Calculated properties

- YRhBi2 (space group P4/nmm), (100)-oriented surface, 4.5 Å thick film: BEEF-vdW work function 4.19 eV
- Ta12Cr (space group R-3m), (10-11) surface, 4.6 Å film: r2SCAN+SOC work function 4.09 eV
- Ta5Co (space group C2/m), (100)-oriented surface, 4.8 Å thick film: r²SCAN (remark: doubtful) work function 3.84 eV
- hcp Ag (space group P63/mmc), (10-11) surface, 4.4 Å film: BEEF-vdW work function 4.67 eV [experiment: Ag (Fm-3m): work function 4.7 eV (photoelectric)]
- Ca2Sc2Sb2P (space group I4/mmm), (100) surface, 9.7 Å film: r²SCAN work function 3.04 eV
- Zr3Te (space group P4/mmm), (110) surface, 5.2 Å film: r2SCAN+D3(BJ)-ATM work function 3.69 eV
- Nb2Cu, (001) film, about 9 Å thick, with Zr for the outermost Nb: HISS work function 4.16 eV
- CrRh2 (space group Cmcm), (010) surface, 13.7 Å film: HSE12s (remark: doubtful: the cells may be in different spin or electronic states, so their differences needn't come from the stated change) work function 4.63 eV